Computed values

Fe2Co3 (R-3m), (10-11) surface, 6.4 Å film / BEEF-vdW (remark: not the ground state) / work function: 4.7 eV
YGeBi (Cmcm, No. 63), point defect V_Bi[0], supercell size: 30 atoms, reference: pure elements / PBEsol (remark: doubtful) / defect formation energy: -0.5 eV